Computed values

1. Cd4Zn2S3Te3 (space group P1): PBEsol theoretical electronic gap between occupied and empty levels 0.069 eV
2. Ba2 O6 Sc1 Ti1 (space group Fm3̄m): r2SCAN heat of formation -3.26 eV per atom
3. Ca1 Rh1 Zn1 (space group C2/m), point defect Rh_Zn[0], 36 atoms per supercell: HSE06 N(E) within ~0.4 eV of E_F 0.394 states/eV per atom
4. alpha-YC₂, point defect Ge_C, substitution level 1/16: PBEsol N(E) within ~0.4 eV of E_F 0.263 states/eV per atom
5. Nb1 O5 Se1 (space group P1), point defect Va_O[0] (site 10 of 10), 28 atoms per supercell: PBEsol mean outward relaxation of the nearest neighbours around the defect -0.030 angstrom, largest atomic shift in the host crystal 2.337 angstrom
6. (110)-oriented Mn1 Ta1 Ti2 surface (space group P4/mmm), 4.2 Å thick film: TM (remark: doubtful: it includes the strain energy of another functional's geometry) surface formation energy 2.54 J/m2
7. ordered Ge₀.₅Si₅.₅C (space group R3m), point defect O_C (site 1 of 2), substitution level 1/6: r2SCAN unit-cell parameter a 3.744 angstrom, c lattice constant 62.33 angstrom, average distance from the dopant atom to the nearest neighboring atom 1.656 angstrom, ΔV_atom/V_atom 3.380 %
8. Cu1 F6 Pd1 (space group R3̄), point defect Ni_Cu, substitution level 1/4: r2SCAN substitution energy E_sub -1.44 eV
9. GaAl4P4As (space group I-4), Si substituting for P, 1 in 16: HSE06 (remark: doubtful: it includes the strain energy of another functional's geometry) substitution energy E_sub 3.02 eV
10. Cs2 H6 Mn1 Na1 (space group P3̄m1): r2SCAN+rVV10 total magnetic moment per atom 0.20 Bohr magnetons per atom
11. Se8 Sn1 Ti2 Zr1, point defect Va_Ti[0] in a sheet, 24 atoms per supercell: HSE06 electron affinity χ 5.42 eV
12. Ge2 Ru1 Zr2 (space group P4/mbm), point defect Ruᵢ[0], 30 atoms per supercell: r2SCAN N(E) within ~0.4 eV of E_F 0.415 states/eV per atom
13. RuCo2PtAl4 (space group R-3m), neutral Co vacancy, 32-atom cell, from the pure elements: MACE-MPA-0 (machine-learned potential) E_f 0.79 eV
14. Mo1 O5 V1 (space group P4/n), point defect F_O (1-fold site), 10% F doping: HSE06+D3 unit-cell parameter a 6.758 angstrom, c lattice constant 4.098 angstrom, average distance from the dopant atom to the nearest neighboring atom 2.037 angstrom, ΔV_atom/V_atom -3.656 %
15. Al2 C1 Nb3 (space group P4₁32): HSE06 (remark: doubtful: it includes the strain energy of another functional's geometry) heat of formation -0.62 eV per atom
16. Rh3Sn (space group P63/mmc): r2SCAN+SOC N(E) within ~0.2 eV of E_F 0.801 states/eV per atom